Relaxed structures from a DFT study of the aqueous cleavage of the B-O bond of B(OH)2-OSi(OH)3 (a cluster model of borosilicate glass) by water; 6 further explicit waters

They can include metastable forms and fragments. Learned potentials proposed many of the starting structures.

The reactants' complex (1 B, 19 H, 13 O and 1 Si atoms, singlet), relaxed in B3LYP-D4 in a continuum of water:
34
pbc="F F F"
O -2.984 -0.096 -0.045
Si -1.532 0.067 0.664
O -1.774 -0.263 2.239
O -0.92 1.581 0.494
O -0.409 -0.953 0.068
B -0.005 -1.953 -0.764
O 1.109 -2.688 -0.494
O -0.733 -2.198 -1.914
O -3.214 1.113 -2.431
O -0.744 0.247 -3.269
O 2.337 -1.524 1.624
O 0.608 -0.532 3.516
O 2.631 0.939 0.562
O 0.844 1.662 -1.54
O 1.003 2.086 2.541
H -0.374 -2.929 -2.441
H -0.958 -0.405 2.782
H -0.282 1.71 -0.258
H 1.581 -2.362 0.315
H 1.258 -0.995 2.93
H -3.124 0.341 -0.929
H -2.365 0.835 -2.851
H -0.517 0.177 -4.209
H -0.747 -0.673 -2.922
H 3.197 -1.872 1.905
H -3.91 0.738 -2.991
H 2.522 -0.64 1.2
H 0.708 -0.921 4.398
H 2.077 1.076 -0.235
H 0.897 1.252 3.047
H 1.064 2.523 -1.927
H 0.353 1.169 -2.244
H 2.148 1.423 1.271
H 0.256 2.064 1.907

The products' complex (1 B, 19 H, 13 O and 1 Si atoms, singlet), relaxed in B3LYP-D4 in a continuum of water:
34
pbc="F F F"
O 1.533 2.112 2.943
Si 0.642 1.072 2.04
O -0.45 1.874 1.113
O -0.165 0.045 3.001
O 1.77 0.324 1.115
B 1.515 0.407 -2.406
O 2.052 1.225 -1.445
O 1.348 0.971 -3.648
O 0.51 3.451 -0.819
O 1.141 -0.897 -2.205
O -2.232 -1.314 2.039
O -1.662 -1.402 -1.766
O 1.479 -2.141 0.204
O -1.047 -3.08 0.259
O -2.566 0.548 -0.006
H 1.062 2.765 3.482
H -0.107 2.515 0.428
H -0.942 -0.48 2.647
H 2.036 0.861 -0.527
H 0.991 0.349 -4.299
H -1.286 -4.006 0.098
H 1.048 4.194 -0.506
H 1.153 2.793 -1.167
H 1.354 -1.293 -1.324
H -2.545 -0.679 1.357
H -1.852 -2.051 1.509
H -1.987 -0.649 -1.221
H -0.753 -1.154 -2.029
H 0.607 -2.607 0.296
H 1.649 -0.638 0.885
H -1.336 -2.569 -0.546
H 2.171 -2.807 0.329
H -3.297 1.156 -0.194
H -1.834 1.103 0.36

An intermediate (1 B, 19 H, 13 O and 1 Si atoms, singlet), relaxed in B3LYP-D4 in a continuum of water:
34
pbc="F F F"
O -2.494 1.663 -1.02
Si -1.169 0.986 -0.327
O -0.085 0.925 -1.56
O -0.612 1.975 0.862
O -1.533 -0.468 0.239
B -1.068 -1.719 0.796
O -0.899 -1.604 2.23
O -1.864 -2.842 0.426
O 2.403 1.671 -0.883
O 2.238 -0.33 1.036
O 0.238 -1.637 -2.437
O -2.271 -2.801 -2.377
O 1.346 3.852 0.308
O 0.421 0.602 2.915
O 0.413 -1.994 0.207
H -3.32 1.663 -0.515
H 0.853 1.199 -1.374
H -0.247 1.539 1.68
H -0.689 -2.454 2.642
H -2.072 -2.84 -0.532
H 2.205 2.553 -0.474
H 3.103 1.813 -1.537
H 2.373 0.377 0.364
H 1.783 0.11 1.787
H 0.956 -1.786 -3.07
H 0.163 -0.659 -2.315
H -2.925 -2.134 -2.638
H -1.398 -2.373 -2.534
H 1.734 4.145 1.146
H 0.589 3.273 0.563
H 0.356 0.872 3.843
H -0.087 -0.251 2.818
H 1.129 -1.34 0.52
H 0.432 -1.985 -0.79

An intermediate (1 B, 19 H, 13 O and 1 Si atoms, singlet), relaxed in B3LYP-D4 in a continuum of water:
34
pbc="F F F"
O 1.567 1.956 2.284
Si 0.278 1.249 1.566
O -0.818 2.392 1.105
O -0.321 0.262 2.715
O 0.695 0.402 0.234
B 0.626 0.756 -1.192
O 1.77 1.613 -1.513
O -0.682 1.411 -1.431
O 2.832 3.317 0.297
O 0.663 -0.483 -2.026
O -2.238 -1.367 1.762
O -1.181 -2.084 -1.59
O 1.856 -2.019 0.763
O -0.502 -3.267 0.617
O -2.741 -0.179 -0.751
H 2.094 2.529 1.67
H -1.005 2.329 0.143
H -1.056 -0.344 2.421
H 1.8 1.853 -2.45
H -0.736 1.821 -2.306
H -0.45 -4.233 0.671
H 2.454 2.759 -0.433
H 2.46 4.201 0.16
H 1.534 -0.907 -1.994
H -2.524 -0.918 0.938
H -1.702 -2.126 1.444
H -1.916 -1.449 -1.304
H -0.352 -1.43 -1.79
H 0.422 -2.915 0.753
H 1.495 -1.117 0.572
H -0.937 -2.624 -0.764
H 2.265 -1.948 1.639
H -3.577 0.05 -1.186
H -2.073 0.509 -1.024

An intermediate (1 B, 19 H, 13 O and 1 Si atoms, singlet), relaxed in B3LYP-D4 in a continuum of water:
34
pbc="F F F"
O 1.236 0.559 2.306
Si 0.149 1.086 1.223
O 0.222 2.694 1.043
O -1.326 0.614 1.706
O 0.548 0.396 -0.26
B 0.066 0.762 -1.822
O 1.177 1.465 -2.406
O -1.1 1.578 -1.702
O 1.828 3.628 -0.869
O -0.275 -0.504 -2.4
O 0.788 -1.912 3.212
O -1.933 -1.995 -0.777
O 1.929 -1.744 -0.204
O -0.148 -3.078 0.914
O -3.142 0.532 -0.264
H 1.093 -0.353 2.686
H 0.861 3.083 0.382
H -2.075 0.609 1.055
H 1.955 0.901 -2.528
H -0.894 2.504 -1.509
H -0.252 -4.04 0.87
H 1.689 2.872 -1.494
H 2.769 3.602 -0.64
H 0.503 -1.026 -2.642
H 0.372 -2.37 2.442
H 0.114 -1.922 3.909
H -2.53 -1.29 -0.459
H -1.33 -1.512 -1.393
H 1.271 -2.359 0.211
H 1.143 -0.446 -0.232
H -0.874 -2.692 0.348
H 2.664 -1.686 0.427
H -3.961 1.049 -0.236
H -2.534 0.992 -0.896
